Formula	Symmetry	System	Method	Result
orthorhombic KPt2	No. 74	nonmagnetic calculation	r²SCAN+rVV10	ρ 11.25 g/cm3; E_coh per atom 4.22 eV per atom; Fermi-level density of states 0.96 per eV per atom
cubic ThN2H2	No. 205	-	r²SCAN+rVV10	ΔE_f -0.99 eV per atom
tetragonal PrPaO4	No. 123	ion: Cu, by: interstitial, directions: 1	r²SCAN (on a learned potential's structures, which DFT didn't relax again where its forces were small, with any size correction from that potential's own relaxations)	Cu interstitial migration barrier 2.08 eV
tetragonal LiCrNH	No. 123	-	DFT (r2SCAN)	atomic volume 8.0 Å3/atom
tetragonal ThZnPN	No. 129	(102) surface plane	HSE06, with the vacuum from r²SCAN+rVV10	E_vac − E_VBM (HSE06) 4.32 eV; electron affinity (EA) from the HSE06 hybrid functional 3.29 eV
monoclinic LaCCl	No. 12	-	r²SCAN+rVV10	atomic volume 23.1 Å3/atom
ZrN/HfO2/SiO2 heterostructure (t_HfO2 = 1.8 nm, t_SiO2 = 0.7 nm) whose cap, oxygen and contact planes respectively contain 1 Zr, 3 vacant site(s) and 4 vacant site(s)	-	-	PBEsol interface lineup with HSE06 oxide band edges	effective workfunction 4.13 eV
Al on Sb on Ge(110)	-	-	PBE	n-type barrier height φ_Bn 0.518 eV; log10 DOS at mid-gap 14.40 per eV and cm²; work of separation (WoS) 0.653 J/m²
germanium-doped GaAs with a dopant concentration of 10^17.85 cm⁻³, annealed at 350 °C after growth at 1000 °C, an anion share of 0 and a hydrogen partial pressure of 10^−3.5 bar	-	-	HSE (33% exact exchange) defect energies in mass action	log₁₀ of the free-hole density n_h in cm⁻³ 17.67; common logarithm of the compensating charge per cubic centimetre 13.89
rhombohedral KNi2Cu2Sn2	No. 166	-	DFT (r2SCAN)	atomic volume 19.9 Å3/atom
inverse perovskite Ba3PbO	-	(100) surface plane	DFT (r2SCAN)	surface formation energy 0.63 J/m²
Cs2AgSbCl6 double perovskite	No. 225	-	DFT (r2SCAN)	high-frequency dielectric constant ε_∞ (r2SCAN) 4.22